Calculated properties

Formula  Space group  Case  Method  Remark  Result
Pd2TeSe3  P21, No. 4  -  GGA-PBE  -  N(E) within ~0.4 eV of EF 0.563 states/eV per atom
CdZn3Mg2O6  Cm, No. 8  -  r²SCAN  -  Zn–neighbour distance averaged over the 4 closest atoms 1.984 Å; Cd–neighbour distance averaged over the 4 closest atoms 2.154 Å
VNbTaHfC4  R3m, No. 160  -  GGA-PBE  -  N(E) within ~0.4 eV of EF 0.370 states/eV per atom
InGaAsSb  R3m  neutral Ga vacancy, 28-atom cell  GGA-PBE  doubtful  total spin moment ms of the cell 0.084 Bohr magnetons; maximum atom-resolved spin moment 0.010 Bohr magnetons
(010)-oriented HfSiO4 surface  Cmmm, No. 65  13.0 Å film  GGA-PBE  doubtful: it includes the strain energy of another functional's geometry  surface energy per unit area 1.19 J m-2
Ti2HfN3  Immm, No. 71  -  GGA-PBE  -  N(E) within ~0.2 eV of EF 0.419 states/eV per atom
SnGe3Se2S2  Pm  -  r²SCAN  doubtful: it includes the strain energy of another functional's geometry  formation energy -0.21 eV atom⁻¹
Cu4ScY3  Im-3m, No. 229  -  r2SCAN+D3(BJ)  -  N(E) within ~0.4 eV of EF 0.632 states/eV per atom
ZnI2  P42/nmc, No. 137  2D sheet, 1 layer  SevenNet-0+D3(BJ) (machine-learned potential)  -  cleavage energy 0.21 J m-2
AlTaO4  C2/m  -  GGA-PBE  -  calculated bandgap 4.13 eV
Pb6S5Se  P-3m1, No. 164  Cu dopant on a Pb site (Cu(Pb)) (site 3 of 3), 5.56% Cu  WC  -  calculated widest DOS gap near the Fermi level EF 0.602 eV; calculated energy gap between occupied and unoccupied states 0.000 eV
Ag5PS4I2  Amm2  -  GGA-PBE  -  average volume per atom 25.0 Å³/atom